Compound  Space group  Case  Method  Remark  Highest zone-center phonon frequency [cm⁻¹]
NaLa2RuO6 (sodium lanthanum ruthenium oxide)  C2/m  -  PBEsol  not the ground state; without LO-TO splitting  687
RbSnAlF6 (rubidium tin aluminum fluoride)  P1  on the lattice of CsSnAlF6  PBEsol  without LO-TO splitting  595
intermetallic Ca2PtAu3  R-3m  -  PBEsol  without LO-TO splitting  208
LaSc3S4 (lanthanum scandium sulfide)  Pm-3m  -0.75% biaxial strain in the (001) plane  HSE12  without LO-TO splitting  404
IrNiCu  I4mm  at 10 GPa  LDA  without LO-TO splitting  298
Nb2In  I4/mmm  -  PBEsol  without LO-TO splitting  199
PbPtO4  I41md  on the lattice of SnPtO4  SevenNet-l3i5 (machine-learned potential)  without LO-TO splitting  715
In3As2 (indium arsenide)  R-3m  -  HSE12s  without LO-TO splitting  153
Sc4Ga3Si5  Cm  -  PET-OMat-S (machine-learned potential)  without LO-TO splitting  320
TaAg2Cu3  P4mm  at 4 GPa  PBEsol  without LO-TO splitting  240
ordered HgS0.75Se0.25  Pmn21  -  PBEsol  without LO-TO splitting  275
Heusler ScPd2In  -  on the lattice of TiPd2In  PBEsol  without LO-TO splitting  239
ordered CuSn0.5Si0.5O3  Pmm2  +2.25% shear strain between [100] and [010]  HSE06  not the ground state; without LO-TO splitting  1007
intermetallic Zr4PdAu  Cmmm  -  PBEsol  without LO-TO splitting  220
ordered Mg0.5Zn0.5S0.75Te0.25  Amm2  -2.4% uniaxial strain along [010]  r2SCAN  without LO-TO splitting  393
ordered AlAs0.4P0.6  R3m  -1.5% biaxial strain in the (0001) plane  r2SCAN  without LO-TO splitting  471
gamma''-NbNi3  -  +1% uniaxial strain along [110], other dimensions held  PET-OMat-S (machine-learned potential)  without LO-TO splitting  233
L12 AuCu3  Pm-3m  -  HISS  without LO-TO splitting  207
intermetallic Pt6CdAg3  Pm  +2.25% biaxial strain in the (010) plane  PET-OMAD-S (machine-learned potential)  without LO-TO splitting  199
InSiTe2S  C2  at 2 GPa  rVV10  without LO-TO splitting  507
intermetallic Cu5Bi  C2/m  -  PET-MAD-S 1.6 (machine-learned potential)  without LO-TO splitting  204
Sr4SbPBr2  I-4m2  at 4 GPa  r2SCAN  without LO-TO splitting  272
intermetallic HfTiZnIn  P4mm  -  PBEsol  without LO-TO splitting  229
La2Zn2AsSbO2  P4mm  +1.6% biaxial strain in the (001) plane  MACE-MPA-0 (machine-learned potential)  without LO-TO splitting  406